crystal; space group; functional; result
Zr4Co3; C2/m; r²SCAN; minimum Zr–Co interatomic distance 2.52 Å
As2FeK3O6; No. 164; r²SCAN+U; "minimum As–O interatomic distance 1.76 Å; minimum Fe–O interatomic distance 2.05 Å; minimum K–O interatomic distance 2.77 Å"
Cl6H2Pu; No. 15; r²SCAN+rVV10; "minimum H–Cl interatomic distance 1.29 Å; minimum Pu–Cl interatomic distance 2.48 Å"
GeHfY; No. 139; r²SCAN; "minimum Hf–Ge interatomic distance 2.88 Å; minimum Y–Ge interatomic distance 3.05 Å"
Cl6K2V; No. 58; r²SCAN+U+rVV10; "minimum V–Cl interatomic distance 2.30 Å; minimum K–Cl interatomic distance 3.25 Å"
NiPt2Zn4; R-3m; r²SCAN; "minimum Pt–Zn interatomic distance 2.50 Å; minimum Ni–Zn interatomic distance 2.55 Å"
alpha-Cl2Mo; -; r²SCAN+U+rVV10; minimum Mo–Cl interatomic distance 2.37 Å
Al4Ni5Zr; No. 123; r²SCAN; "minimum Ni–Al interatomic distance 2.45 Å; minimum Zr–Ni interatomic distance 2.80 Å"
LuO6RuSr2 double perovskite; -; r²SCAN; "minimum Ru–O interatomic distance 1.95 Å; minimum Lu–O interatomic distance 2.17 Å; minimum Sr–O interatomic distance 2.54 Å"
YMg3Ru; P21/m; r²SCAN; "minimum Mg–Ru interatomic distance 2.71 Å; minimum Y–Ru interatomic distance 2.72 Å"
Rb2GeBr4; I4/mmm; r²SCAN+rVV10; "minimum Ge–Br interatomic distance 2.70 Å; minimum Rb–Br interatomic distance 3.36 Å"
AlF8InMg2; No. 12; r²SCAN; "minimum Al–F interatomic distance 1.77 Å; minimum Mg–F interatomic distance 1.92 Å; minimum In–F interatomic distance 2.66 Å"
C14H14AgClN4O6; No. 15; r²SCAN+rVV10; minimum Ag–N interatomic distance 2.18 Å
MoNb2Se4Te2; No. 160; r²SCAN+rVV10; "minimum Nb–Se interatomic distance 2.61 Å; minimum Mo–Te interatomic distance 2.71 Å"
P2Sc3Te; No. 194; r²SCAN; "minimum Sc–P interatomic distance 2.61 Å; minimum Sc–Te interatomic distance 2.97 Å"
Ba4O12Ru3Y; No. 8; r²SCAN; "minimum Ru–O interatomic distance 1.92 Å; minimum Y–O interatomic distance 2.20 Å; minimum Ba–O interatomic distance 2.74 Å"
FK2S2V; No. 164; r²SCAN; "minimum V–S interatomic distance 2.49 Å; minimum K–F interatomic distance 2.65 Å; minimum K–S interatomic distance 3.10 Å"
HPtTh; No. 11; r²SCAN; "minimum Th–H interatomic distance 2.38 Å; shortest Pt–Pt bond length 2.79 Å"
FeHo6Sb2; No. 189; r²SCAN+rVV10; "minimum Ho–Fe interatomic distance 2.82 Å; minimum Ho–Sb interatomic distance 3.17 Å"
NPtV2; No. 194; r²SCAN; "minimum V–N interatomic distance 1.98 Å; minimum V–Pt interatomic distance 2.72 Å"
Rb5S6V2; No. 15; r²SCAN+rVV10; "minimum V–S interatomic distance 2.19 Å; minimum Rb–S interatomic distance 3.20 Å"
Cu3MnTe4; No. 215; r²SCAN+rVV10; "minimum Cu–Te interatomic distance 2.56 Å; minimum Mn–Te interatomic distance 2.68 Å"
Hf3InV8; No. 160; r²SCAN; "shortest V–V bond length 2.53 Å; minimum Hf–V interatomic distance 2.98 Å; minimum V–In interatomic distance 3.06 Å"
AgSbSe2; No. 15; r²SCAN+rVV10; "minimum Ag–Se interatomic distance 2.61 Å; minimum Sb–Se interatomic distance 2.65 Å"